First-principles data

| compound | symmetry | theory | result |
|---|---|---|---|
| At4 Cs1 Fr3 | Im$\bar{3}$m | PBEsol | mean electron effective mass 0.19 m_e |
| Cd1 Se3 Te3 Zn5 | P3m1 | Stillinger-Weber (force field) | elastic constant C44 24.12 GPa; Poisson's ratio (Hill average) 0.318; longitudinal speed of sound in a polycrystal 4.335 km/s; transverse speed of sound in a polycrystal 2.240 km/s; elastic Debye temperature 251.1 K |
| Sn3STe2 | Cm | PET-OMat-S (machine-learned potential) | volume 30 Å³/atom |
| Al1 Cu1 In4 Te8 | P$\bar{4}$2m | PBEsol | lowest optical phonon at the zone centre (negative if imaginary) 33.11 cm⁻¹; mean lattice thermal conductivity at 300 K 1.833 W/(m K); lattice thermal conductivity across the c axis at 300 K 1.839 W/(m K); mean lattice thermal conductivity at 300 K with a single isotope of each element 1.847 W/(m K) |